DFT results

As4O2SeS3 (space group P1, no. 1) was studied in DFT (LDA) (remark: doubtful: it includes the strain energy of another functional's geometry), where its ΔE_mix vs. P1 As2OS2 and P1 As2OSe2 equals 6.279 meV/atom.